DFT results

compound; space group; functional; remark; result
ZrMnAu2; F-43m; DFT (r2SCAN); -; "largest atomic moment 4.15 μB; magnetisation 0.00 T; size of the spin polarisation at Fermi level 0.00 %; lead of parallel spins over the best other order -25 meV per magnetic atom"
Mn3Co2Ge5; C2/m; DFT (r2SCAN); -; "largest atomic moment 3.25 μB; magnetisation 0.00 T; size of the spin polarisation at Fermi level 0.00 %; lead of parallel spins over the best other order -17 meV per magnetic atom"
rhombohedral InVTe3; R-3m; r²SCAN+rVV10; -; "largest atomic moment 2.52 μB; magnetisation 0.00 T; lead of parallel spins over the best other order -34 meV per magnetic atom"
Mn7ScS8; Fm-3m; DFT (r2SCAN); the magnetic order is undecided; "largest atomic moment 4.31 μB; magnetisation 0.00 T; size of the spin polarisation at Fermi level 0.00 %; lead of parallel spins over the best other order -26 meV per magnetic atom"